## adsorbate-free Si(001)-2×1 with SB steps in the rebonded configuration, reaction H2O(g) → OH* + H* (dissociative adsorption) at two neighbouring rebonded atoms at a step's foot (bare Si and bare Si), 4.73 nm² cell
rev-vdW-DF2//r2SCAN+rVV10 results
remark: r2SCAN+rVV10 missed its lab check on barriers; the steps were kept buckled, though a level form with spins is lower in some methods
E_a (relative to the adsorbed state): 0.11 eV
energy of the transition state above the separated reactants: -0.69 eV